formula, system, method, remark, interlayer E_bind (per interface) [meV/Å²]
5-layer stack of MoS2 in AbA BcB CaC AcA BaB stacking, "stacking listed bottom to top, anions in uppercase", optB86b-vdW, not checked against measurements; this method probably binds layers somewhat too strongly, 25.26